First-principles data

Compound; Space group; Case; Theory; Remark; Result
2H polytype of WSe2 (P63/mmc) with chlorine replacing 6.25% of the selenium (2.0×10²¹ dopant atoms per cm³); -; non-SOC calculation, bulk layered phase, ordered array of charge-neutral dopants, undoped lattice constants from r2SCAN+rVV10; HSE06 on r2SCAN+rVV10 geometries; not checked against measurements; "spectral weight kept by the unfolded band (at the Fermi surface) 64 %; share of the band on Cl (at the Fermi surface) 3.1 %; share of the band on the replaced atom before doping (at the Fermi surface) 2.3 %"
MFM capacitor at V = 0 (film: Pca21 HfO2 (001), both electrodes: NbN (111) with Nb termination); -; 8-cation-layer film, NaCl-type NbN coherently strained to it, single domain, atomically abrupt interfaces, cubic fluorite as the polarization reference; LDA on r2SCAN+rVV10 geometries; not checked against measurements; out-of-plane electric field in the film (negative if it opposes the polarization) 4.7 MV/cm
reaction MoO2Cl2* + SiCl3* → MoO2Cl* + SiCl4* on the Si-terminated Mo5Si3(110) surface; -; -; rev-vdW-DF2; -; "Mo-Cl distance in the transition state (breaking bond) 2.66 Å; Cl-Si distance in the transition state (forming bond) 2.65 Å; magnitude of the transition state's imaginary frequency (rigid slab) 93 cm-1; net Bader charge on the adsorbate in the transition state -3.15 e; zero-point correction to the forward barrier -0.03 eV"
β-Ga2O3:Ta (C2/m, [Ta] = 9.5×10²⁰ cm⁻³, on 2.5% of Ga sites); -; periodic array of neutral dopants, site beside 6 O, at the undoped r2SCAN lattice, site symmetry m; r²SCAN; the same calculation in HSE06 missed its lab check; change from spin-orbit coupling in the optical effective mass (undoped host with as many electrons in rigid bands) 0.0 %
one Au atom on free-standing monolayer 1H-MoS2 with two S vacancies, one in each face and as close as they can be, at 4% biaxial tension; -; -; HSE06+rVV10 on r2SCAN+rVV10 geometries; the same calculation in r2SCAN+rVV10 missed its lab check; "binding energy (at its deepest site, against the free atom, positive if bound) 3.99 eV; energy relative to the free atom (at the transition state for passing through) -3.12 eV; energy relative to an adatom on the pristine sheet (at its deepest site) -3.16 eV; energy relative to an adatom on the pristine sheet (at the transition state for passing through) -2.29 eV"
niobium; Im-3m; H-O interstitial pair, supercell of 108 sites, pair distance 4.08 Å, 1 shared host neighbour, H with 4 and O with 6 neighbouring Nb; r²SCAN; -; "change in the relaxation volume on pairing -0.2 Å³; largest displacement of a host atom 0.40 Å; Bader charge of H -0.70 e; shortest H-Nb distance 1.90 Å; Bader charge of O -1.38 e; shortest O-Nb distance 2.05 Å"
perovskite BaTiO3 with 2 Er for Ti and 1 O vacancy in 8 formula units; -; lowest arrangement found, stress-free, space group P1, pseudocubic axes a ≤ b ≤ c; DFT-LDA; not checked against measurements; "lattice constant a 4.028 Å; lattice constant b 4.032 Å; lattice constant c 4.067 Å; volume per formula unit 66.04 Å³; mean bond angle at the anions that join octahedra 170.5 degrees; largest deviation of a cell angle from 90° 0.2 degrees"
HfSiO4; I41/amd; Co on Hf's site, charge -2, spin 3/2, about Cs symmetry, nucleus: O with 1 Si at 1.61 Å, 1 Hf at 2.16 Å and 1 Co at 2.19 Å, 2.19 Å from the atom with the most spin; HSE; -; "isotropic ¹⁷O hyperfine coupling a -11.3 MHz; axial ¹⁷O hyperfine coupling b (A∥ = a + 2b) -1.66 MHz; net spin on the atom (in its Voronoi cell) 0.020 electrons; net s spin on the atom (in its PAW sphere) 0.004 electrons; net p spin on the atom (in its PAW sphere) 0.014 electrons"
amorphous Ga-Zn oxide (Ga:Zn = 1:2); -; "O atom (bonded to 1 Ga and 2 Zn; 2.86 Å from the defect) at an O vacancy holding one H (charge +1; as H on metal; the missing O was bonded to 1 Ga and 3 Zn; nearest metals Zn at 1.8 Å, Zn at 1.9 Å, Zn at 2.8 Å, Ga at 3.0 Å and Zn at 3.2 Å)"; r²SCAN; "not checked against measurements; a learned potential made the glass; includes a lasting rearrangement of the glass; without the cell's charged background, about 0.2 eV higher per unit of positive charge; with the core hole its sign may differ"; "initial-state O 1s binding-energy shift (relative to its element's mean in the defect-free film) -0.28 eV; initial-state O 1s binding-energy shift (relative to the same atom without the defect) 0.13 eV"
zinc blende gallium arsenide; F-43m; Si_As-V_As, spin magnetic moments of 1 and 0 μB in charge states -1 and -2, respectively, metastable in charge state -1; HSE; "one charge is never the lowest (negative U); the pair isn't bound at some charges; one vibration describes it poorly; such values missed their lab check"; "Huang Rhys factor (charge -1, from the geometry of charge -2) 53; effective phonon energy (charge -1, along the -1/-2 configuration coordinate) 9 meV; Huang Rhys factor (charge -2, from the geometry of charge -1) 40; effective phonon energy (charge -2, along the -1/-2 configuration coordinate) 13 meV; emission width at 0 K (hole capture at charge -2) 0.09 eV"
low-cristobalite SiO2 (101) facet terminated by single silanols at 4.9/nm²; -; "O atom (in C4H11HfO2; bonded to C and Hf; one of 2 alike) of the adsorbed product of the step O-Hf(OEt)3* → O-HfH(OEt)2* + MeCH=O (earlier: Hf(OEt)4 monomer binds at O-H and loses OEt as EtOH), 0.61 nm⁻² coverage"; r2SCAN on r2SCAN+rVV10 geometries; the product may have lower forms; "Bader charge of O (ground state) -1.22 e; Bader charge of O (with the core hole, counting its charge) -0.70 e; adsorbate's gain of Bader electrons with the core hole (which overstates the charge transfer) 0.14; range of the initial-state O 1s shifts over the like atoms (highest less lowest) 0.12 eV"
bare monoclinic ZrO2(001); -; ordered monolayer of the sulfonic acid C8H18O3S (R-SO3H → RSO3* + H*, R = octyl, H* on a surface anion); rev-vdW-DF2; "this kind of calculation missed its lab check; at one density or more, includes a rearrangement of the surface"; packing density with the lowest energy per molecule (out of 2.48 and 3.73) 2.48 molecules/nm²
amorphous Ga-Zn oxide (Ga:Zn = 5:1); -; O atom (neighbours Ga at 1.80 Å (which has 4 O), Ga at 1.92 Å (6 O), Zn at 1.95 Å (4 O)), defect-free, quenched sample 7, 1 eV broadening, energy scale calibrated to ZnO's measured peak; LAK with a full core hole on r2SCAN geometries; "such values missed their lab check; a learned potential made the glass"; "onset of the O K-edge absorption (where the cross-section reaches 0.25 Mb) 532.51 eV; centroid of the O K-edge absorption (over 528 to 548 eV) 539.02 eV; peak energy of the O K-edge absorption (1st of 3 peaks) 535.5 eV; peak energy of the O K-edge absorption (2nd of 3 peaks) 538.5 eV; peak energy of the O K-edge absorption (3rd of 3 peaks) 546.4 eV"
amorphous In-Ga-Zn oxide (In:Ga:Zn = 1:1:2); -; "Ga atom (bonded to 4 O; to 5 O without the defect; 3.18 Å from the defect) at interstitial H (charge -1; as H on metal; nearest metals Zn at 1.7 Å, Ga at 1.7 Å, Zn at 2.6 Å, Ga at 3.2 Å and In at 3.3 Å)"; r²SCAN; "not checked against measurements; a learned potential made the glass; usually not the lowest form at this charge; includes a lasting rearrangement of the glass; without the cell's charged background, about 0.2 eV higher per unit of positive charge; with the core hole its sign may differ"; "initial-state Ga 1s binding-energy shift (relative to its element's mean in the defect-free film) 0.09 eV; initial-state Ga 1s binding-energy shift (relative to the same atom without the defect) -0.18 eV"
monoclinic (P21/c) Hf0.5Zr0.5O2 with Y on 6.25% of the cation sites and Ta on 6.25% of the cation sites; -; clamped to the polar phase's (001) plane at -2% biaxial strain, in its own lowest orientation, one quasi-random Hf14Zr14Y2Ta2O64 cell; DFT-LDA; not checked against measurements; energy relative to the polar Pca21 film -26.3 meV per formula unit
clean Ge(111)-2×2 with adatoms; -; "reaction Ga(C2H5)3(g) → Ga(C2H5)2* + C2H5* (dissociative adsorption; Ga(C2H5)2 goes to the Ge rest atom and C2H5 to the Ge adatom) at an adatom and the nearest rest atom (bare Ge and bare Ge), 1.66 nm² cell"; r2SCAN+rVV10; this method missed its lab check on barriers; "activation barrier (from the adsorbed state) 0.39 eV; transition-state energy (relative to the separated reactants) -0.79 eV; reverse barrier 0.96 eV; overall barrier (largest rise from any state to a later one) 0.39 eV"
aqueous wet-etch step in which water, with help from NH3, breaks the Si-C bond of the low-k OSG model Si(OSiH3)2(OH)-CH3; -; 3 additional explicit water molecules, 1 M etchant, associative mechanism; LC-ωPBE-D3(BJ)/SMD//B3LYP-D4; this method missed its lab check; "Gibbs energy of the reactant complex relative to the separated reactants (25 °C) 19.7 kJ/mol; Gibbs energy of the first transition state relative to the separated reactants (Si-O forms and H transfer, 25 °C) 68.5 kJ/mol; Gibbs energy of the intermediate relative to the separated reactants (adduct, 25 °C) 60.7 kJ/mol; Gibbs energy of the second transition state relative to the separated reactants (Si-C breaks and H transfer, 25 °C) 168.9 kJ/mol; Gibbs energy of the product complex relative to the separated reactants (25 °C) -73.1 kJ/mol"
cubic Y2O3; Ia-3; Al on Y's site next to Hf on Y's site, in its lowest form at each charge; HSE; not checked against measurements; relaxation volume (charge 0) -13.3 Å³
aqueous [Fe(C2O4)2(H2O)2]²⁻; -; "octahedral, quintet, ligand bound by 4 carboxyl O; ligand, in any protonation state: oxalate"; ωB97M-V/SMD//B3LYP-D4 with no outer waters; -; "intrinsic atomic orbital charge on Fe 1.40 e; mean intrinsic atomic orbital charge per oxalate ligand -1.77 e; mean intrinsic atomic orbital charge per water ligand 0.07 e; intrinsic atomic orbital charge on the most positive H 0.429 e; spin population on Fe 3.77"
bare amorphous Al2O3; -; "N atom (in C4H12NSi; bonded to 2 C and Si, and to Al of the surface) of reacted SiMe3(NMe2) (split into C4H12NSi (on Al and O) and CH3 (on Al)), coverage 0.90 per nm²"; r2SCAN+rVV10; "one small patch, and a learned potential made the glass; other products may be lower"; "shortest bond length N-C 1.47 Å; longest bond length N-C 1.48 Å; bond length N-Si 1.79 Å; bond length N-Al (to the surface) 2.20 Å; height above the adsorbate-free surface's top heavy atom 1.2 Å"
elementary step AlH(CH3)Cl* → AlH(CH3)* + Cl* at the Al/Ru-terminated (110) surface of RuAl; -; -; r2SCAN+rVV10//rev-vdW-DF2; "this method puts whole depositions too far uphill; the slab's lower magnetic state isn't used"; reaction energy (each species adsorbed separately) -0.20 eV
InGaZnO4; P2/m; W on In's site next to Zn on Ga's site, with its cations ordered, on the In site with 6 O neighbours at a mean 2.19 Å, net spin 1 μB at charge +1 and 2 μB at charge 0, in a metastable form at charge +1; HSE; -; "mass-weighted displacement ΔQ between the charge states (+1/0) 1.88 amu^½ Å; largest displacement of an atom between the charge states (+1/0) 0.13 Å"
H-passivated 4H-SiC(0001) with one H per top-layer Si atom; -; those unreacted Si-H bonds that were held in place (7 per cell) around the step Si-H* + Hf(NMe2)4 → Si-Hf(NMe2)3* + HNMe2, simulation cell of 1.0 nm²; finite-field PBEsol; "not checked against measurements; the product may have lower forms; each bond is taken as a local mode"; summed infrared intensity of their stretches (after the step, field normal to the surface) 62 km/mol
aluminum; Fm-3m; adsorbed F* on the (111) facet, (332) vicinal, no reconstruction, step B (close-packed, triangular microfacet), 13.1 Å terraces, 1 F/8.5 Å of step; GGA-PBEsol; the same calculation in r2SCAN+rVV10 missed its lab check; "binding energy to the step (from its best terrace site to its best step site, positive if it gathers at steps) 0.38 eV; change in the step energy per length (on moving the F from the terrace to the step) -45 meV/Å; log10 of the ratio of its best step site's occupancy to its best terrace site's (dilute Boltzmann estimate at 25 °C) 6.5; log10 of the ratio of its best step site's occupancy to its best terrace site's (dilute Boltzmann estimate at 200 °C) 4.1; log10 of the ratio of its best step site's occupancy to its best terrace site's (dilute Boltzmann estimate at 400 °C) 2.9"